According to r2SCAN+rVV10 with HSE06 band edges, cubic BaSnO$_{3}$(110) on top of orthorhombic KNbO$_{3}$(010), lattice match 2 has a valence band discontinuity ΔE$_{v}$ (positive if higher in BaSnO$_{3}$) of -0.0226 eV and a conduction band discontinuity ΔE$_{c}$ (positive if higher in BaSnO$_{3}$) of -0.729 eV.